Simulation summary

- Nb-Mn compound Nb4Mn in I4/m, tetragonal: HSE06 (remark: without LO-TO splitting) maximum zone-center phonon frequency (no LO-TO splitting) 253 cm^-1
- Cr4N3 in I4/mmm: r2SCAN cell volume per atom 10 Å3/atom
- Ba5P2OSe in P4/mmm: MS1 effective mass of electrons 0.37 m_e
- V-Fe-Pd-Ni compound VFePdNi in P2/m, monoclinic, in the unit cell of MnFePdNi: optB88-vdW magnetization M 0.6 μB/atom